Crystal, Theory, Remark, Electron work function [eV]
Pt(111) with a quarter monolayer of S, r2SCAN+rVV10, the program warned about an electronic state; the added element's arrangement is assumed, 5.18